InGaZnO4 (IGZO) (P2/m, #10), substitutional nitrogen on the oxygen site complexed with substitutional lithium on the zinc site, Ga and Zn ordered in rows, charge -1, spin 1/2, on the O site with 2 Ga and 2 Zn at a mean 2.03 Å, about Cs symmetry, nucleus: In with 6 O at 2.15 to 2.22 Å, 3.14 Å from the atom with the most spin
functional: DD-PBE0 on HSE06 geometries
quadrupolar coupling constant CQ of ¹¹⁵In: 151 MHz
site spin magnetisation (Voronoi-cell integration): -0.001 electrons

c-indium(III) oxide, indium vacancy complexed with substitutional gallium on the indium site, charge 0, spin 1/2, on the In site with 6 O at a mean 2.19 Å and the In site with 6 O at a mean 2.19 Å, about C1 symmetry, nucleus: In with 6 O at 2.13 to 2.44 Å, 3.28 Å from the atom with the most spin
functional: PBEsol on HSE06 geometries
quadrupolar coupling constant CQ of ¹¹⁵In: 195 MHz
site spin magnetisation (Voronoi-cell integration): -0.001 electrons